First-principles data

[RPBE on r2SCAN geometries] Ni-site Mg in amorphous Ni50Zr50, mean over sites (remark: not checked against measurements; a learned potential made the glass; only 1 site gave a value; sites were chosen for an easy hop of the host's atom): binding energy to a neighboring Ni vacancy (positive = attractive) = 0.19 eV, vacancy-mediated migration barrier into an adjacent Ni vacancy = 0.24 eV